Computed values

r²SCAN+D3(BJ) gives orthorhombic Bi3Sb3O3AsS5 (#35) (middle pair) (remark: doubtful) a binding energy Eb of the defect pair (negative for attraction) of 1.183 eV.

GGA-PBEsol gives Mg5SbZn3S9 (P1) (far pair) (remark: doubtful: the cell, or its vacuum, may be too small for this result) a binding energy Eb of the defect pair (negative for attraction) of -0.220 eV.

PET-MAD-S 1.6 (machine-learned potential) predicts that monoclinic In4Al4S7I (#8) (far pair) has a binding energy Eb of the defect pair (negative for attraction) of 0.213 eV.

HSE predicts that monoclinic In8BiAs9 (#8) (middle pair) (remark: doubtful: it includes the strain energy of another functional's geometry) has a binding energy Eb of the defect pair (negative for attraction) of -0.103 eV.

AM05 gives AlZn7S5Te3 (P1) (far pair) (remark: doubtful: it includes the strain energy of another functional's geometry) a binding energy Eb of the defect pair (negative for attraction) of -0.073 eV.

EAM (force field) predicts that orthorhombic AlPt13Pd2 (#38) (middle pair) has a binding energy Eb of the defect pair (negative for attraction) of -0.031 eV.

GGA-PBEsol gives triclinic Ga3Al10Zn2P6As9 (#1) (close pair) (remark: doubtful) a binding energy Eb of the defect pair (negative for attraction) of 0.027 eV.

GGA-PBEsol predicts that triclinic Ga7HgP4As4 (#1) (middle pair) (remark: doubtful: the cell, or its vacuum, may be too small for this result) has a binding energy Eb of the defect pair (negative for attraction) of -0.010 eV.

r²SCAN gives triclinic Mg2Hg3Zn2SbTe6 (#1) (middle pair) (remark: doubtful: the cells may differ in a second way, such as a distortion that only some of them made, so their differences needn't come from the stated change) a binding energy Eb of the defect pair (negative for attraction) of 0.187 eV.

r²SCAN predicts that Hg2Zn6SeS7 (Pm) (far pair) has a binding energy Eb of the defect pair (negative for attraction) of -0.012 eV.

r²SCAN+rVV10 gives Sr4Pt2Cu6PbAs7 (Cm) (middle pair) (remark: doubtful: the cells may differ in a second way, such as a distortion that only some of them made, so their differences needn't come from the stated change) a binding energy Eb of the defect pair (negative for attraction) of -0.246 eV.

OFR2 gives tetragonal Ti2Ir13Rh (#132) (middle pair) (remark: doubtful: it includes the strain energy of another functional's geometry) a binding energy Eb of the defect pair (negative for attraction) of 0.019 eV.

HSE predicts that monoclinic Mg11ScB4N12 (#8) (far pair) (remark: doubtful: it includes the strain energy of another functional's geometry) has a binding energy Eb of the defect pair (negative for attraction) of -0.419 eV.

PET-MAD-S 1.6 (machine-learned potential) predicts that monoclinic CuPd7Ag10 (#8) (middle pair) has a binding energy Eb of the defect pair (negative for attraction) of 0.050 eV.

r²SCAN predicts that orthorhombic Ta4B7P (#25) (middle pair) (remark: doubtful) has a binding energy Eb of the defect pair (negative for attraction) of -0.983 eV.

HISS gives orthorhombic Hf5CdSi4 (#74) (far pair) (remark: doubtful: it includes the strain energy of another functional's geometry) a binding energy Eb of the defect pair (negative for attraction) of 0.564 eV.

optPBE-vdW gives monoclinic Cd3Hg2ZnSbSe5 (#8) (far pair) (remark: doubtful: it includes the strain energy of another functional's geometry) a binding energy Eb of the defect pair (negative for attraction) of 0.016 eV.

PET-OMAD-S (machine-learned potential) predicts that trigonal Zr2Pt4S6AsSe5 (#156) (middle pair) (remark: doubtful: it includes the strain energy of another functional's geometry) has a binding energy Eb of the defect pair (negative for attraction) of -0.045 eV.

optB88-vdW predicts that trigonal Mg6La3Zn3AsP8 (#157) (close pair) (remark: doubtful: it includes the strain energy of another functional's geometry) has a binding energy Eb of the defect pair (negative for attraction) of 0.016 eV.

r²SCAN+D3(BJ) gives Ca7Mg2SN5 (P1) (middle pair) (remark: doubtful: the reference from which the result counts may be unsound) a binding energy Eb of the defect pair (negative for attraction) of 0.741 eV.

r²SCAN+SOC gives monoclinic Ca4LaY3Te7S (#8) (far pair) (remark: doubtful: it includes the strain energy of another functional's geometry) a binding energy Eb of the defect pair (negative for attraction) of 0.054 eV.

PET-OMAD-S (machine-learned potential) gives monoclinic LaPd4Zn7Ga (#8) (close pair) (remark: doubtful) a binding energy Eb of the defect pair (negative for attraction) of -0.102 eV.

PET-MAD-S 1.6 (machine-learned potential) predicts that Be2Cd5GaSe8 (I222) (far pair) (remark: doubtful: the cell, or its vacuum, may be too small for this result) has a binding energy Eb of the defect pair (negative for attraction) of 0.729 eV.

OFR2 predicts that triclinic CdIn7P4As3Sb (#1) (middle pair) (remark: doubtful: it includes the strain energy of another functional's geometry) has a binding energy Eb of the defect pair (negative for attraction) of 0.063 eV.